Q: What does r2SCAN+rVV10 give for the (111) facet of Mg5In3 intermetallic (Fmmm)?
A: The γ_surf is 0.81 J/m2.

Q: What does DFT (r2SCAN) give for D03 Fe3Ge?
A: The mass per unit volume is 8.39 g/cm^3, the E_compound − E_competing phases is 65 meV per atom, the cohesive energy per atom is 4.48 eV per atom and the Fermi-level density of states is 0.71 per eV per atom.

Q: What does derived from displacements and Berry phases for the dielectric response (r2SCAN+U) give for NiCu2SiO5 (C2/m)?
A: The frequency of the softest polar mode is 114 cm⁻¹.

Task: estimate the DFT-PBEsol result for the (21-31) facet of Zr2NiAl3 intermetallic (R-3m) (spin-paired calculation).
Answer: E_vac − EF 3.88 eV

Task: estimate the DFT (r2SCAN) result for CaAg2Si2 (calcium silver silicide) (I4/mmm).
Answer: r2SCAN resistivity of a square wire of width 8 nm at 300 K, including any spin-orbit correction 19.8 μΩ·cm, Drude momentum relaxation time of electrons at 300 K in r2SCAN, with any spin-orbit coupling correction included 17.8 fs, phonon contribution to the resistivity at 77 K from Ziman's formula with the r2SCAN functional and any spin-orbit coupling (SOC) correction 1.18 μΩ·cm, plasma frequency (r2SCAN, with any SOC correction) 5.53 eV, phonon-limited TCR at 300 K (r2SCAN, including any SOC correction) 0.382 % per K and ρ_max/ρ_min over directions (r2SCAN, SOC-corrected where applicable) 1.58

Q: What does time-dependent r2SCAN give for Ra2MnS3 (radium manganese sulfide) (Pnma)?
A: The main EELS peak energy (TDDFT) is 22.8 eV.

Q: What does Boltzmann equation in r2SCAN give for CaAs2P (P-1)?
A: The fraction of the phonon thermal conductivity carried by interband tunneling at 300 K (r2SCAN BTE) is 3.15 % and the ⟨Γ/ω⟩ (phonon BTE, r2SCAN, 300 K) is 1.75 %.

Q: What does hybrid DFT (HSE06) give for Ag2HgSiTe4 (I-42m)?
A: The calculated minimum direct band gap is 0.68 eV and the calculated E_gap with SO coupling is 0.44 eV.

Task: estimate the HSE06, with a core hole and no reference result for AlTa3O9 (aluminum tantalum oxide) (Pmc21).
Answer: mean O 1s core-level binding energy from HSE06 core-hole calculations 526.88 eV

Q: What does DFT (r2SCAN) give for the SnCdGeAsP(013) surface (P1)?
A: The γ_surf is 0.69 J/m2.

Q: What does DFT (r2SCAN) give for Zr4RhSi (I422)?
A: The mass per unit volume is 7.04 g/cm^3, the E_compound − E_competing phases is 28 meV per atom, the cohesive energy per atom is 6.16 eV per atom and the Fermi-level density of states is 0.74 per eV per atom.

Q: What does DFT (r2SCAN) give for La5Pb3As (P63/mcm)?
A: The heat of formation is -1.05 eV per atom.

Q: What does r2SCAN+rVV10 give for the (31-1) surface of Ti2Si2O7 (C2/m)?
A: The γ_surf is 1.46 J/m2.

Q: What does r2SCAN+rVV10 give for MgCdSe2 (magnesium cadmium selenide) (P-4m2) (temperature: 300, grain: 20)?
A: The LTC in the direction of easiest heat flow at 300 K from the phonon Boltzmann equation at the r2SCAN level is 7.25 W/(m·K), the isotopically pure average lattice thermal conductivity at 300 K (r2SCAN, BTE) is 7.05 W/(m·K), the four-phonon contribution to the total scattering rate of heat-carrying phonons at 300 K (BTE, r2SCAN) is 20.8 %, the r2SCAN BTE mean free path Λ50 at 50% thermal conductivity accumulation at 300 K is 72.3 nm, the a-axis lattice thermal conductivity at 300 K (r2SCAN, phonon BTE) is 7.25 W/(m·K) and the lattice thermal conductivity along the b axis at 300 K (BTE, r2SCAN) is 7.25 W/(m·K).

Q: What does DFT (r2SCAN) give for YCu4Zn8 intermetallic (I4/mmm)?
A: The heat of formation is -0.23 eV per atom.

Task: estimate the r2SCAN+rVV10 result for InSCl (P21/c).
Answer: magnetic moment per atom 0.00 Bohr magnetons per atom

Q: What does r2SCAN+rVV10 give for the (11-20) facet of K6PbSe4 (potassium lead selenide) (P63mc)?
A: The γ_surf is 0.32 J/m2.

Q: What does DFT (r2SCAN) give for Sr5Ge2Bi (I4/mcm) (remark: only rough, in a semimetal)?
A: The intermediate principal plasma energy normalized to the largest is 0.85.

Task: estimate the DFT (r2SCAN) result for CuZnGa4 (I4/mcm).
Answer: calculated bandgap 0.00 eV

Task: estimate the DFT (r2SCAN) result for Cu2CoSnS4 (I-42m).
Answer: magnetic moment per atom 0.00 Bohr magnetons per atom

Task: estimate the DFT (r2SCAN) result for the (001) facet of Ho5CuS4 (holmium copper sulfide) (I4/m).
Answer: γ_surf 0.86 J/m2

Q: What does Boltzmann equation in the hybrid HSE06 give for γ-calcium orthogermanate (temperature: 300)?
A: The HSE06-BTE ⟨κl⟩ at 300 K is 6.40 W/(m·K), the LTC in the most thermally resistive direction at 300 K from the phonon Boltzmann equation at the HSE06 level is 4.67 W/(m·K), the lattice thermal conductivity anisotropy ratio κ_max/κ_min at 300 K (BTE, HSE06) is 1.60, the mode-averaged relative phonon linewidth ⟨Γ/ω⟩ (HSE06 + BTE, 300 K) is 1.70 % and the off-diagonal share of the lattice thermal conductivity at 300 K in an HSE06 BTE calculation is 6.00 %.
In experiments on Ca2GeO4 (cunyite, Pnma), the thermal conductivity is 0.03 W/(cm K), or 3 W/(m K) (298 K, Cr4+-doped laser crystal).

Q: What does r2SCAN+rVV10 give for the thallium hexafluoroantimonate(11-20) surface (R-3m)?
A: The ionization potential (IP) is 8.90 eV.

Task: estimate the G0W0 from r2SCAN, with spin-orbit coupling where it matters, averaged at 300 K, over all directions result for AgZnInSe3 (silver zinc indium selenide) (I-42d) (start: r²SCAN, carriers: electrons).
Answer: average electron effective mass (G0W0) 0.113 mₑ